Sc5Rh2 [C2/c] by r2SCAN -> 3d-projected electron count per Sc site in the occupied bands 1.8, band center ε_3d − EF of occupied Sc states -1.76 eV, 4d-projected electron count per Rh site in the occupied bands 8.5, band center ε_4d − EF of occupied Rh states -3.07 eV
BaSr2CaS4 [P2/m] by r²SCAN+rVV10 -> magnitude of CQ(Ca) 0.349 MHz, highest zero-field quadrupole resonance frequency of the Ca nuclei 0.073 MHz
HfTa2Nb2 [R-3m, no. 166] by r2SCAN -> C_abs/V of a small sphere in water (400–700 nm) 18 μm²/μm³, C_abs/V of a small sphere in water (700–1350 nm) 3.1 μm²/μm³
TaFeCoAl [F-43m, no. 216] by r2SCAN -> bulk modulus B0 195 GPa
AgAl8 [I4/mmm, no. 139] by r2SCAN -> C_abs/V of a small sphere in water (400–700 nm) 4.2 μm²/μm³, C_abs/V of a small sphere in water (700–1350 nm) 1.1 μm²/μm³
La2YMg3Ir2Pt [Amm2, no. 38] by r2SCAN -> formation energy -0.78 eV atom⁻¹
C28H32Cl2MnN8O2 [P-1, no. 2] by r²SCAN+rVV10 -> magnitude of CQ(O) 8.41 MHz, highest zero-field quadrupole resonance frequency of the O nuclei 2.35 MHz, EFG tensor eigenvalue Vzz for Cl 2.42 ×10²¹ V/m², ηQ(Cl) 0.35, magnitude of CQ(Cl) 4.79 MHz, highest zero-field quadrupole resonance frequency of the Cl nuclei 2.44 MHz
LiPaPt6 [P4/mmm] by r2SCAN -> nearest-neighbour Pt–Pt distance 2.78 Å, Li–Pt nearest-neighbor distance 2.81 Å, Pa–Pt nearest-neighbor distance 2.85 Å
LiSiBO4 [I-4, no. 82] by r2SCAN -> mean Li Bader volume 3.2 Å³, mean Si Bader volume 2.8 Å³, mean B Bader volume 1.1 Å³, mean O Bader volume 14.7 Å³
NaAuS2 [P2_1/c, no. 14] by r2SCAN -> formation energy -0.63 eV atom⁻¹
Ti5Ga3O [P6_3/mcm, no. 193] by r2SCAN -> DOS at EF 0.52 per eV per atom
LiPbNpCl6 [P-31c, no. 163] by r²SCAN+rVV10 -> net magnetic moment μ 0.00 μB/atom
CaIn2Te4 [I422, no. 97] by r²SCAN+rVV10 -> ab-plane effective electron mass 0.25 m0, electron effective mass along c 0.23 m0
La2Co3Sn [R-3m, no. 166] by r2SCAN -> nearest-neighbour Co–Co distance 2.71 Å, Co–Sn nearest-neighbor distance 2.84 Å, La–Co nearest-neighbor distance 3.13 Å
CoZn13 [C2/m, no. 12] by r2SCAN -> DOS at EF 0.18 per eV per atom
SrBON [P21/c] by r2SCAN -> elastic stiffness constant C44 33.0 GPa, elastic stiffness constant C55 44.0 GPa, elastic stiffness constant C66 43.9 GPa, elastic stiffness constant C15 27.8 GPa, elastic stiffness constant C25 14.5 GPa, elastic stiffness constant C35 19.4 GPa